DFT results

monoclinic Bi6TiO16P2 [C2] | r²SCAN (remark: signs depend on the cell's orientation) | e34 coefficient: -1.08 C/m2 | e36 coefficient: -0.50 C/m2
orthorhombic AlAgP2S6 [Fdd2] | r²SCAN (remark: signs depend on the cell's orientation) | e15 coefficient: -0.05 C/m2 | e24 coefficient: 0.14 C/m2 | e31 coefficient: 0.03 C/m2 | e32 coefficient: 0.20 C/m2 | e33 coefficient: 0.10 C/m2
monoclinic WNb12O33 [C2] | r²SCAN (remark: signs depend on the cell's orientation) | e34 coefficient: -0.01 C/m2 | e36 coefficient: -0.05 C/m2
monoclinic PdP2S6 [C2] | r²SCAN+rVV10 and r²SCAN (remark: signs depend on the cell's orientation) | e34 coefficient: -0.01 C/m2 | e36 coefficient: 0.01 C/m2
monoclinic AlAgTeS [Cc] | r²SCAN+rVV10 and r²SCAN (remark: signs depend on the cell's orientation) | e11 coefficient: -0.05 C/m2 | e12 coefficient: 0.09 C/m2 | e13 coefficient: 0.09 C/m2 | e15 coefficient: -0.24 C/m2 | e24 coefficient: 0.25 C/m2 | e26 coefficient: 0.04 C/m2
triclinic In2ZnTeS3 [P1] | r²SCAN+rVV10 and r²SCAN (remark: signs depend on the cell's orientation) | e31 coefficient: -0.01 C/m2 | e32 coefficient: 0.07 C/m2 | e33 coefficient: 0.05 C/m2 | e34 coefficient: -0.05 C/m2 | e35 coefficient: -0.06 C/m2 | e36 coefficient: 0.27 C/m2
hexagonal CuLa3GeS7 [P63] | r²SCAN (remark: signs depend on the cell's orientation) | e14 coefficient: -0.04 C/m2 | e15 coefficient: -0.19 C/m2 | e31 coefficient: -0.42 C/m2 | e33 coefficient: 0.67 C/m2
monoclinic Ga4MnZnSe8 [C2] | r²SCAN+rVV10 and PBEsol+U (remark: signs depend on the cell's orientation) | e14 coefficient: 0.02 C/m2 | e16 coefficient: 0.07 C/m2 | e21 coefficient: 0.11 C/m2 | e22 coefficient: 0.00 C/m2 | e23 coefficient: -0.11 C/m2 | e25 coefficient: 0.00 C/m2
orthorhombic InAgLa2S5 [Cmc21] | r²SCAN (remark: signs depend on the cell's orientation) | e15 coefficient: 0.20 C/m2 | e24 coefficient: -0.41 C/m2 | e31 coefficient: 0.22 C/m2 | e32 coefficient: 0.21 C/m2 | e33 coefficient: -0.71 C/m2
SeF [P1] | r²SCAN+rVV10 and r²SCAN (remark: signs depend on the cell's orientation) | e11 coefficient: -0.13 C/m2 | e12 coefficient: 0.01 C/m2 | e13 coefficient: 0.07 C/m2 | e14 coefficient: 0.02 C/m2 | e15 coefficient: -0.16 C/m2 | e16 coefficient: -0.02 C/m2
CuAu-I ordered In0.5Ga0.5As | r²SCAN+rVV10 and r²SCAN (remark: signs depend on the cell's orientation) | e15 coefficient: 0.14 C/m2 | e31 coefficient: 0.18 C/m2
CrZrNbO6 [P42nm] | r²SCAN+U and HSE06 (remark: signs depend on the cell's orientation) | e15 coefficient: -0.40 C/m2 | e31 coefficient: -0.55 C/m2 | e33 coefficient: -0.42 C/m2
orthorhombic NaH2PO4·H2O [Pna21] | r²SCAN (remark: signs depend on the cell's orientation) | e15 coefficient: -0.01 C/m2 | e24 coefficient: -0.07 C/m2 | e31 coefficient: -0.01 C/m2 | e32 coefficient: -0.11 C/m2 | e33 coefficient: -0.17 C/m2
rhombohedral SnP2Se3S3 [R3] | r²SCAN+rVV10 and r²SCAN (remark: signs depend on the cell's orientation) | e11 coefficient: 0.02 C/m2 | e14 coefficient: -0.07 C/m2 | e15 coefficient: 0.01 C/m2 | e22 coefficient: -0.11 C/m2 | e31 coefficient: 0.05 C/m2 | e33 coefficient: -0.07 C/m2
tetragonal InMg2AgSe4 [I-42m] | r²SCAN+rVV10 and r²SCAN (remark: signs depend on the cell's orientation) | e14 coefficient: -0.22 C/m2 | e36 coefficient: -0.23 C/m2
hexagonal Ca3C3Se [P-6m2] | r²SCAN (remark: signs depend on the cell's orientation) | e22 coefficient: -0.68 C/m2
tetragonal CrPdGeO6 [P42nm] | r²SCAN and PBEsol+U (remark: signs depend on the cell's orientation) | e15 coefficient: -0.06 C/m2 | e31 coefficient: -0.08 C/m2 | e33 coefficient: 0.21 C/m2
triclinic WScMg2O6 [P1] | r²SCAN+U and HSE06 (remark: signs depend on the cell's orientation) | e21 coefficient: -0.43 C/m2 | e22 coefficient: 0.33 C/m2 | e23 coefficient: -0.02 C/m2 | e24 coefficient: 0.22 C/m2 | e25 coefficient: -0.20 C/m2 | e26 coefficient: 0.09 C/m2
orthorhombic Ti2Ca3O7 [Cmc21] | r²SCAN (remark: signs depend on the cell's orientation) | e15 coefficient: -0.05 C/m2 | e24 coefficient: 3.56 C/m2 | e31 coefficient: -0.21 C/m2 | e32 coefficient: 1.96 C/m2 | e33 coefficient: 4.41 C/m2
monoclinic GaAgP2S6 [C2] | r²SCAN+rVV10 and r²SCAN (remark: signs depend on the cell's orientation) | e34 coefficient: 0.01 C/m2 | e36 coefficient: -0.01 C/m2
stannite-type ZnCu2SiSe4 | r²SCAN (remark: signs depend on the cell's orientation) | e14 coefficient: -0.01 C/m2 | e36 coefficient: 0.01 C/m2
wurtz-stannite AgCd2GaSe4 [Pmn21] | r²SCAN+rVV10 and r²SCAN (remark: signs depend on the cell's orientation) | e15 coefficient: 0.14 C/m2 | e24 coefficient: 0.14 C/m2 | e31 coefficient: 0.18 C/m2 | e32 coefficient: 0.21 C/m2 | e33 coefficient: -0.27 C/m2
orthorhombic PrBS3 [Pna21] | r²SCAN (remark: signs depend on the cell's orientation) | e15 coefficient: -0.35 C/m2 | e24 coefficient: -0.08 C/m2 | e31 coefficient: -0.21 C/m2 | e32 coefficient: -0.16 C/m2 | e33 coefficient: 0.05 C/m2
SiO2 [C2221] | r²SCAN (remark: signs depend on the cell's orientation) | e14 coefficient: 0.01 C/m2 | e25 coefficient: 0.13 C/m2 | e36 coefficient: -0.03 C/m2